Simulation summary

1. LaHgS2 (space group Pmma): N12 E_f -1.0 eV/atom
2. InCaGeH (space group P3m1): DFT (PBEsol) (remark: doubtful) mean clamped-ion dielectric constant 17.47, static refractive index n(0) averaged over directions 4.180